tetragonal BiPtScO6 (P42nm, No. 102) (at 600 K) was studied in r2SCAN meta-GGA, where its median free path (heat carriers) equals 33 nm, its median speed (heat carriers) equals 3.0 km/s and its median lifetime (heat carriers) equals 10 ps.